DFT results

With transition-state theory on rev-vdW-DF2//r²SCAN+rVV10, we obtain for the reaction [C2H3O2]* + Ti(NMe2)4 → NMe2* + [C2H3O2]Ti(NMe2)3 (Ti(NMe2)4 = tetrakis(dimethylamido)titanium) at a full inhibitor layer of acetic acid (bound by AcOH + OH* → C2H3O2* + H2O; 3.4 per nm²) on amorphous SiO2 with 4.1 OH per nm² (1.45 nm² cell, gas at 10 Pa) (remark: not checked against measurements; from a constrained structure, not a true saddle; one patch of a glass that a learned potential made; the separated products may be too high; the slab has a lower form; with estimated vibrations) a base-10 logarithm of the per-site net rate in s⁻¹ at 150 °C, assuming no competing reactions of -9.8, a base-10 logarithm of the per-site net rate in s⁻¹ at 250 °C, assuming no competing reactions of -9.2 and a base-10 logarithm of the per-site net rate in s⁻¹ at 350 °C, assuming no competing reactions of -8.7.
With transition-state theory on r²SCAN+rVV10, we obtain for the reaction [C5H7O2]* + Mo(NtBu)2(NMe2)2 → NMe2* + [C5H7O2]Mo(NtBu)2(NMe2) (Mo(NtBu)2(NMe2)2 = bis(tert-butylimido)bis(dimethylamido)molybdenum) at a full inhibitor layer of acetylacetone (enol) (bound by Hacac + OH* → C5H7O2* + H2O; 3.6 per nm²) on amorphous Al2O3 with 7.2 OH per nm² (1.11 nm² cell, gas at 10 Pa) (remark: not checked against measurements; a lower path may exist; crowded by its periodic images; from a constrained structure, not a true saddle; one patch of a glass that a learned potential made; the final products' energy is unknown; the slab has a lower form; with estimated vibrations) a base-10 logarithm of the per-site net rate in s⁻¹ at 150 °C, assuming no competing reactions of -69.8, a base-10 logarithm of the per-site net rate in s⁻¹ at 250 °C, assuming no competing reactions of -57.6 and a base-10 logarithm of the per-site net rate in s⁻¹ at 350 °C, assuming no competing reactions of -49.2.
Calculations on the reaction HfCl4 → HfCl3* + Cl* at a full inhibitor layer of acetic acid (bound by AcOH + OH* → C2H3O2* + H2O; 6.7 per nm²) on a-HfO2 (6.7 OH/nm²) (supercell area 1.19 nm², p_gas = 10 Pa) with transition-state theory on optB88-vdW//r²SCAN+rVV10 (remark: not checked against measurements; from a constrained structure, not a true saddle; one patch of a glass that a learned potential made; other bonds change too; the final products' energy is unknown; with estimated vibrations) yield a base-10 logarithm of the per-site net rate in s⁻¹ at 150 °C, assuming no competing reactions of -40.8, a base-10 logarithm of the per-site net rate in s⁻¹ at 250 °C, assuming no competing reactions of -31.2 and a base-10 logarithm of the per-site net rate in s⁻¹ at 350 °C, assuming no competing reactions of -26.3.
With transition-state theory on optB88-vdW//r²SCAN+rVV10, we obtain for the reaction Ru(tmm)(CO)3 → C7H5O3Ru* + H* (by C-H scission; Ru(tmm)(CO)3 = tricarbonyl(trimethylenemethane)ruthenium) at a full inhibitor layer of hexanethiol (bound by HexSH → C6H13S* + ½ H2; 5.7 per nm²) on clean (0001) surface of ruthenium (supercell area 1.57 nm², p_gas = 10 Pa) (remark: not checked against measurements; from a constrained structure, not a true saddle; the final products' energy is unknown; the inhibitors move aside, over an unknown barrier; with estimated vibrations) a base-10 logarithm of the per-site net rate in s⁻¹ at 150 °C, assuming no competing reactions of -51.2, a base-10 logarithm of the per-site net rate in s⁻¹ at 250 °C, assuming no competing reactions of -41.7 and a base-10 logarithm of the per-site net rate in s⁻¹ at 350 °C, assuming no competing reactions of -35.1.
With transition-state theory on r²SCAN+rVV10, we obtain for the reaction Mo(MeCp)(CO)2(NO) → Mo(MeCp)(CO)(NO)* + CO (Mo(MeCp)(CO)2(NO) = dicarbonyl(methylcyclopentadienyl)(nitrosyl)molybdenum) on a-Si3N4 with 4.3 NH2/nm² and 4.3 NH/nm² (supercell area 1.16 nm², p_gas = 10 Pa) (remark: this method missed its lab check on sticking probabilities; its edge-sharing tetrahedra may be unusually reactive; one patch of a glass that a learned potential made; the slab has a lower form) a base-10 logarithm of the per-site net rate in s⁻¹ at 150 °C, assuming no competing reactions of -7.2, a base-10 logarithm of the per-site net rate in s⁻¹ at 250 °C, assuming no competing reactions of -6.1, a base-10 logarithm of the per-site net rate in s⁻¹ at 350 °C, assuming no competing reactions of -5.4 and a base-10 logarithm of the per-site net rate in s⁻¹ at 450 °C, assuming no competing reactions of -4.8.
Calculations on the reaction Ru(EtCp)2 → C14H17Ru* + H* (by C-H scission; Ru(EtCp)2 = bis(ethylcyclopentadienyl)ruthenium) at a full inhibitor layer of pyridine (bound by pyridine → C5H4N* + ½ H2; 4.7 per nm²), less one molecule per cell, on clean (110) surface of tungsten (supercell area 1.48 nm², p_gas = 10 Pa) with transition-state theory on r²SCAN+rVV10 (remark: not checked against measurements; assumes that the H is carried off; the inhibitors move aside, over an unknown barrier; with estimated vibrations) yield a base-10 logarithm of the per-site net rate in s⁻¹ at 150 °C, assuming no competing reactions of 0.2, a base-10 logarithm of the per-site net rate in s⁻¹ at 250 °C, assuming no competing reactions of 0.1 and a base-10 logarithm of the per-site net rate in s⁻¹ at 350 °C, assuming no competing reactions of -0.1.
With transition-state theory on rev-vdW-DF2//r²SCAN+rVV10, we obtain for the reaction Ru(EtCp)2 → C14H17Ru* + H* (by C-H scission; Ru(EtCp)2 = bis(ethylcyclopentadienyl)ruthenium) at a full inhibitor layer of butanal (bound by butanal → C4H7O* + ½ H2; 5.9 per nm²), less one molecule per cell, on clean (110) surface of molybdenum (supercell area 1.54 nm², p_gas = 10 Pa) (remark: not checked against measurements; assumes that the H is carried off; with estimated vibrations) a base-10 logarithm of the per-site net rate in s⁻¹ at 150 °C, assuming no competing reactions of -15.6, a base-10 logarithm of the per-site net rate in s⁻¹ at 250 °C, assuming no competing reactions of -12.9 and a base-10 logarithm of the per-site net rate in s⁻¹ at 350 °C, assuming no competing reactions of -11.1.
Calculations on the reaction HfI4 → HfI3* + I* on bare TiN(100) slab (supercell area 1.16 nm², p_gas = 10 Pa) with transition-state theory on rev-vdW-DF2//r²SCAN+rVV10 (remark: this method missed its lab check on sticking probabilities; the product can fall back, so it assumes a further step that takes 1 s) yield a base-10 logarithm of the per-site net rate in s⁻¹ at 150 °C, assuming no competing reactions of -11.8, a base-10 logarithm of the per-site net rate in s⁻¹ at 250 °C, assuming no competing reactions of -9.4, a base-10 logarithm of the per-site net rate in s⁻¹ at 350 °C, assuming no competing reactions of -7.8 and a base-10 logarithm of the per-site net rate in s⁻¹ at 450 °C, assuming no competing reactions of -6.6.
With transition-state theory on r²SCAN+rVV10, we obtain for the reaction Hf(NMe2)4 → C8H23HfN4* + H* (by C-H scission; Hf(NMe2)4 = tetrakis(dimethylamido)hafnium) at a full inhibitor layer of butanethiol (bound by BuSH → C4H9S* + ½ H2; 5.6 per nm²), less one molecule per cell, on clean (110) surface of copper (supercell area 1.08 nm², p_gas = 10 Pa) (remark: not checked against measurements; a product has no bond to the surface, and might desorb; assumes that the H is carried off; the inhibitors move aside, over an unknown barrier; with estimated vibrations) a base-10 logarithm of the per-site net rate in s⁻¹ at 150 °C, assuming no competing reactions of -20.1, a base-10 logarithm of the per-site net rate in s⁻¹ at 250 °C, assuming no competing reactions of -17.3 and a base-10 logarithm of the per-site net rate in s⁻¹ at 350 °C, assuming no competing reactions of -15.4.